TiNi3Zn2 (P-3m1), Co substituting for Ni (next to 1 Ti and 7 Zn), 4.17% Co
functional: HSE
N(E) within ~0.4 eV of E_F: 0.508 states/eV per atom

monoclinic NbS8SnTi2 (C2), substitutional Zr on the Ti site (Zr_{Ti}) (site 1 of 2), site fraction 1/8
functional: HSEsol
N(E) within ~0.4 eV of E_F: 0.228 states/eV per atom

orthorhombic Ag2CuLi3 (Amm2)
functional: GGA-PBEsol
N(E) within ~0.4 eV of E_F: 0.310 states/eV per atom

hexagonal Al3BaPd2 (P6/mmm), substitutional Cu on the Pd site (Cu_{Pd}), site fraction 1/12
functional: SCAN+rVV10
N(E) within ~0.4 eV of E_F: 0.580 states/eV per atom

monoclinic Ag5Pd2 (C2/m), substitutional Pb on the Ag site (Pb_{Ag}) (site 1 of 3), site fraction 1/20
functional: HSE
N(E) within ~0.4 eV of E_F: 0.240 states/eV per atom

2H-Se2Ta, substitutional I on the Se site (I_{Se}), site fraction 1/16
functional: LDA
remark: doubtful: the cells may differ in a second way, such as a distortion that only some of them made, so their differences needn't come from the stated change
N(E) within ~0.4 eV of E_F: 0.550 states/eV per atom

orthorhombic Ge2Si2TaTi3 (Pmm2), substitutional Mo on the Ta site (Mo_{Ta}), site fraction 1/4
functional: GGA-PBEsol
N(E) within ~0.4 eV of E_F: 0.590 states/eV per atom

tetragonal Ag3GaMg4 (P4/mmm)
functional: TM
N(E) within ~0.4 eV of E_F: 0.311 states/eV per atom